DFT results

orthorhombic Fe3Co5 [Cmmm] by r2SCAN meta-GGA => wavelength (dip in reflectance) 460 nm, reflectance (dip in reflectance) 50 %
rhombohedral Ca4Ag2Au [R-3m] by r2SCAN meta-GGA => wavelength (dip in reflectance) 480 nm, reflectance (dip in reflectance) 42 %
MgAu4Zn2Al [R-3m] by r2SCAN meta-GGA => wavelength (dip in reflectance) 650 nm, reflectance (dip in reflectance) 72 %
rhombohedral BaLaPt2 [R-3m] by r2SCAN meta-GGA => wavelength (dip in reflectance) 570 nm, reflectance (dip in reflectance) 32 %
monoclinic YScIr [C2/m] by r2SCAN meta-GGA => wavelength (dip in reflectance) 520 nm, reflectance (dip in reflectance) 36 %
monoclinic CuGa [C2/m] by r2SCAN meta-GGA => wavelength (dip in reflectance) 660 nm, reflectance (dip in reflectance) 66 %
tetragonal LaAuTe [P4/nmm] by r2SCAN+rVV10 => wavelength (dip in reflectance) 410 nm, reflectance (dip in reflectance) 35 %
orthorhombic BaRu2Si2 [Fddd] by r2SCAN meta-GGA => wavelength (dip in reflectance) 630 nm, reflectance (dip in reflectance) 41 %
TiCuAuZn [F-43m] by r2SCAN meta-GGA => wavelength (dip in reflectance) 500 nm, reflectance (dip in reflectance) 37 %
orthorhombic Cu2HgSnTe2Se2 [Fmm2] by r2SCAN+rVV10 => wavelength (dip in reflectance) 460 nm, reflectance (dip in reflectance) 31 %
rhombohedral LaCu4P2 [R-3m] by r2SCAN meta-GGA => wavelength (dip in reflectance) 440 nm, reflectance (dip in reflectance) 41 %
rhombohedral Cu3Co3Te8 [R-3m] by r2SCAN meta-GGA => wavelength (dip in reflectance) 410 nm, reflectance (dip in reflectance) 42 %
hexagonal ordered Nb2Sn0.5Ge0.5C [P-6m2] by r2SCAN meta-GGA => wavelength (dip in reflectance) 480 nm, reflectance (dip in reflectance) 46 %
cubic AuZnGa [F-43m] by r2SCAN meta-GGA => wavelength (dip in reflectance) 440 nm, reflectance (dip in reflectance) 49 %
tetragonal SrPd2SnSb [P4/nmm] by r2SCAN meta-GGA => wavelength (dip in reflectance) 440 nm, reflectance (dip in reflectance) 20 %
orthorhombic HfIrAl [Pnma] by r2SCAN meta-GGA => wavelength (dip in reflectance) 480 nm, reflectance (dip in reflectance) 46 %
tetragonal Cu2RhSn [P4/mmm] by r2SCAN meta-GGA => wavelength (dip in reflectance) 510 nm, reflectance (dip in reflectance) 45 %
SmCoGa5 [P4/mmm] by r2SCAN meta-GGA => wavelength (dip in reflectance) 630 nm, reflectance (dip in reflectance) 52 %
hexagonal NbMnB [P-62m] by r2SCAN meta-GGA => wavelength (dip in reflectance) 520 nm, reflectance (dip in reflectance) 53 %
orthorhombic CaIrGe2 [Cmcm] by r2SCAN meta-GGA => wavelength (dip in reflectance) 410 nm, reflectance (dip in reflectance) 35 %
Ca2Ga3Ge [Pmm2] by r2SCAN meta-GGA => wavelength (dip in reflectance) 410 nm, reflectance (dip in reflectance) 41 %
Sc4GeCSb [Cmcm] by r2SCAN meta-GGA => wavelength (dip in reflectance) 740 nm, reflectance (dip in reflectance) 39 %
MgPdIn [I4mm] by r2SCAN meta-GGA => wavelength (dip in reflectance) 740 nm, reflectance (dip in reflectance) 57 %
tetragonal YMg9Cu2 [I4_1/amd] by r2SCAN meta-GGA => wavelength (dip in reflectance) 520 nm, reflectance (dip in reflectance) 68 %
cubic NbFe4Pd [F-43m] by r2SCAN meta-GGA => wavelength (dip in reflectance) 400 nm, reflectance (dip in reflectance) 51 %
tetragonal Sr2CuZn3Sn4 [P-4m2] by r2SCAN meta-GGA => wavelength (dip in reflectance) 670 nm, reflectance (dip in reflectance) 48 %
Zr3CuAl3Ge2 [P-62m] by r2SCAN meta-GGA => wavelength (dip in reflectance) 720 nm, reflectance (dip in reflectance) 52 %
tetragonal Ag4ZnIn [P4/mmm] by r2SCAN meta-GGA => wavelength (dip in reflectance) 460 nm, reflectance (dip in reflectance) 64 %
LiAg5Cl8 [I-4] by r2SCAN meta-GGA => wavelength (dip in reflectance) 490 nm, reflectance (dip in reflectance) 4 %
orthorhombic Sc6Pd5 [Cmmm] by r2SCAN meta-GGA => wavelength (dip in reflectance) 450 nm, reflectance (dip in reflectance) 23 %
cubic Sc4O [Pm-3m] by r2SCAN meta-GGA => wavelength (dip in reflectance) 390 nm, reflectance (dip in reflectance) 36 %
MgAg2In2 [Pmmn] by r2SCAN meta-GGA => wavelength (dip in reflectance) 630 nm, reflectance (dip in reflectance) 65 %